DFT results

compound & case & functional & remark & result \\
\hline
adsorbed AlHI2 on the Al-terminated γ-TiAl(110) surface & - & rev-vdW-DF2 & - & shortest Al_ads–Al_surf distance 2.60 Å; nearest-neighbour Al_ads–Ti_surf distance 2.68 Å; nearest-neighbour H_ads–Al_surf distance 1.76 Å; nearest-neighbour I_ads–Al_surf distance 2.90 Å; internal Al-H bond length of the adsorbate 1.78 Å; max. Al-I bond length (adsorbate) 2.71 Å \\
Al(C2H5)I* on Al-terminated θ-CuAl2(001) & - & rev-vdW-DF2 & - & shortest Al_ads–Al_surf distance 2.61 Å; nearest-neighbour I_ads–Al_surf distance 2.80 Å; internal Al-C bond length of the adsorbate 1.99 Å; internal C-H bond length of the adsorbate 1.10 Å; carbon–carbon bond length in the adsorbate 1.53 Å; internal Al-I bond length of the adsorbate 2.72 Å \\
AlCl adsorbed on Al/Sc-terminated Al3Sc(111) & - & rev-vdW-DF2 & - & shortest Al_ads–Al_surf distance 2.60 Å; internal Al-Cl bond length of the adsorbate 2.13 Å \\
Al(N(CH3)2)3F adsorbed on Al/Ir-terminated IrAl(110) & - & rev-vdW-DF2 & - & shortest Al_ads–Al_surf distance 3.08 Å; nearest-neighbour N_ads–Al_surf distance 2.05 Å; nearest-neighbour N_ads–Ir_surf distance 2.31 Å; max. Al-N bond length (adsorbate) 1.94 Å; max. C-N bond length (adsorbate) 1.49 Å; internal Al-F bond length of the adsorbate 1.69 Å \\
AlCl3 on unpassivated, bare Al(111) & coverage 0.91 per nm², intact & vdW-DF2 & - & d(Al_ads–Al_surf), shortest 2.62 Å \\
AlH3(N(CH3)3) adsorbed on Al-terminated RuAl(100) precovered with 14.9 Al per nm² & 1.07 nm² cell & rev-vdW-DF2 & a bond is so stretched that an adsorbate may be little more than its pieces; an adsorbed state may be short-lived; the layer is metastable & shortest Al_ads–Al_surf distance 2.66 Å; nearest-neighbour H_ads–Al_surf distance 1.62 Å; internal Al-N bond length of the adsorbate 2.13 Å; internal C-N bond length of the adsorbate 1.48 Å; internal Al-H bond length of the adsorbate 1.61 Å \\
Al(N(CH3)2)2(CH3COCHCOCH3) surface species on the Al/Co-terminated (110) facet of CoAl & acac: acetylacetonate & rev-vdW-DF2 & - & shortest Al_ads–Al_surf distance 3.07 Å; nearest-neighbour C_ads–Co_surf distance 2.00 Å; nearest-neighbour O_ads–Al_surf distance 1.90 Å; nearest-neighbour C_ads–Al_surf distance 2.51 Å; nearest-neighbour N_ads–Co_surf distance 2.12 Å; longest C–C bond in the adsorbed species 1.52 Å \\
Al(N(CH3)2)3 adsorbed on Al-terminated Al3Ti(110) & - & rev-vdW-DF2 & - & shortest Al_ads–Al_surf distance 2.88 Å; nearest-neighbour Al_ads–Ti_surf distance 2.93 Å; nearest-neighbour N_ads–Al_surf distance 2.01 Å; max. Al-N bond length (adsorbate) 2.05 Å; max. C-N bond length (adsorbate) 1.48 Å \\
Al(CH3)2F adsorbed on Al-terminated Al3Ta(110) & - & rev-vdW-DF2 & - & shortest Al_ads–Al_surf distance 2.63 Å; nearest-neighbour Al_ads–Ta_surf distance 2.83 Å; nearest-neighbour C_ads–Al_surf distance 2.18 Å; nearest-neighbour F_ads–Al_surf distance 1.87 Å; max. Al-C bond length (adsorbate) 2.22 Å; internal Al-F bond length of the adsorbate 1.88 Å \\
Al(C2H5)3_ad on the NiAl(110) facet terminated by both Al and Ni in the presence of 12.8 preadsorbed aluminum atoms per nm² & 0.94 nm² cell & rev-vdW-DF2 & an adsorbed state may be short-lived & shortest Al_ads–Al_surf distance 2.73 Å; nearest-neighbour C_ads–Al_surf distance 2.08 Å; max. Al-C bond length (adsorbate) 2.43 Å; carbon–carbon bond length in the adsorbate 1.54 Å \\